Calculated properties

r2SCAN molecular dynamics predicts that the recoil ejection of TiO3 from the surface of TiN(100) slab, bare before N was replaced by 2 O at 2.8 per nm² (TiO3 (bridging ligands included) given a 19.26 eV kick normal to and out of the surface, 3 Ti-N and 8 O-Ti bonds to the surface, Ti lying 1.64 Å below the top atom, 0.71 nm² lateral cell, 0 K, one MD run) has a magnetisation integrated within the TiO3 group's atomic spheres at t = 98.7 fs of 0.83 μ_B, a magnetisation integrated within the TiO3 group's atomic spheres at t = 127.68 fs of 0.90 μ_B and a magnetisation integrated within the TiO3 group's atomic spheres at t = 161.36 fs of 1.27 μ_B.